| formula | symmetry | functional | crystal lattice energy [kJ/mol] |
|---|---|---|---|
| HgC4H10S2 | C2/c | r2SCAN+D4 | 119.3 |
| C2H6Te2 | C2/c | r2SCAN+D4 | 74.6 |
| C6H8O2N3Cl | P2_1/c | r2SCAN+D4 | 133.1 |